InAlPAs [Pmm2] (under 3 GPa pressure) was studied in DFT (PBEsol), where its lowest zone-center optical phonon frequency (negative if imaginary) equals 69.26 cm-1.
SnGe4SiN8 [Pm] (strained +5.4% in shear between [100] and [010]) was studied in DFT (r2SCAN), where its mean nearest-neighbor separation equals 1.817 Å, its minimum distance from Sn to its nearest neighbors equals 1.946 Å and its distance from tin to the furthest atom in its first coordination sphere equals 2.014 Å.
antiperovskite Co3CuN was studied in vdW-DF-C09, where its V/N equals 10.1 A^3/atom.
Within DFT (r2SCAN), Sn2MgO3 [Pmn2_1] (+2% biaxial strain parallel to (001), zero out-of-plane strain) (remark: doubtful) is found to have a conduction-band effective mass of 0.51 m_e.
NpCo2 [Fd-3m] was studied in DFT (PBEsol), where its DOS within ~0.2 eV of EF equals 1.929 states/eV per atom, its spin polarization near EF equals 57.41 % and its maximum spin magnetic moment on a single atom equals 2.506 Bohr magnetons. Measurements on NpCo2 (Fd-3m) find an ordered moment of 0.5 μB (Laves phase, polycrystal, for Np, 5 K, field-induced ferromagnetic state above 25 kOe, neutron diffraction).
Within MACE-MPA-0 (machine-learned potential), Sc2TiO5 [Cmcm] (+2.4% biaxial strain in the (001) plane) is found to have a V/N of 13.3 A^3/atom.
MoPtGa [Cmmm] (ε = +2% along [100], all other strain components zero) was studied in MS-PBEl, where its DOS within ~0.2 eV of EF equals 0.590 states/eV per atom.
Fe6BSi2 [P-62m] (-1.5% biaxial strain in the (0001) plane) was studied in PBEsol+DMFT, where its maximum long-time d-shell magnetic moment in the paramagnetic phase equals 1.535 Bohr magnetons, its highest instantaneous on-site magnetic moment of the d electrons equals 2.138 Bohr magnetons and its ratio of the quasiparticle effective mass to the band mass equals 3.481.